First-principles data

crystal & space group & functional & mean atomic volume [Å^3/atom] \\
\hline
tetragonal Pt1 Ru1 & P4/mmm & LDA & 13.9 \\